A vacancy–hydrogen defect pair (V_{N}–H_{i}) in wurtzite AlN in P6_3mc (charge -1, spin 1/2, about C1 symmetry, nucleus: Al with 3 N at 1.90 to 1.94 Å, 3.07 Å from the atom with the most spin) was studied in PBEsol on HSE06 geometries (remark: the isotropic part lacks core polarization), where its isotropic ²⁷Al hyperfine coupling a equals 194 MHz and its axial ²⁷Al hyperfine coupling b (A∥ = a + 2b) equals 14.3 MHz.

An interstitial nitrogen atom (N_{i}) in sapphire (Al2O3) (charge +1, spin 1, about C1 symmetry, nucleus: Al with 5 O at 1.78 to 2.00 Å and 1 N at 1.90 Å, 1.9 Å from the atom with the most spin) was studied in DD-PBE0 on HSE06 geometries (remark: a lower, rearranged state exists; the ground state is unsure; the isotropic part lacks core polarization), where its isotropic ²⁷Al hyperfine coupling a equals 23.4 MHz and its axial ²⁷Al hyperfine coupling b (A∥ = a + 2b) equals 5.07 MHz.